DFT results

crystal; symmetry; method; tuned percentage of short-range HF exchange [%]; Wannier function spread (tuning orbital) [Å²]
InAlF4; Imma; an optimally tuned hybrid (PBE-based); 48.5; 2.64
GeRuSe; Pmn21; an optimally tuned hybrid (PBE-based); 4.3; 2.51
In2GaSiS3; P-3m1; an optimally tuned hybrid (PBE-based); 26.2; 2.22
CuGaGeSiAsP₃; P1; an optimally tuned hybrid (PBE-based); 20.3; 3.31
Hf₂Ru₃Sb₂; R3m; an optimally tuned hybrid (PBE-based); 4.1; 2.69
MgIn2SnO6; Ibca; an optimally tuned hybrid (PBE-based); 24.0; 1.27
orthorhombic-I zirconium dioxide; Pbca; an optimally tuned hybrid (PBE-based); 24.8; 1.10
mercuric iodate; P2₁/c; an optimally tuned hybrid (PBE-based); 24.0; 1.01
Pd2SeI2; P41212; an optimally tuned hybrid (PBE-based); 39.4; 2.30
Cu2Au2TiS4; P42/mcm; an optimally tuned hybrid (PBE-based); 24.3; 2.12
LuCuO₂; P6₃/mmc; an optimally tuned hybrid (PBE-based); 31.5; 0.72
Pd3PtI4Br4; P21; an optimally tuned hybrid (PBE-based); 38.0; 2.35
Zn4SeS3; P-43m; an optimally tuned hybrid (PBE-based); 30.9; 2.01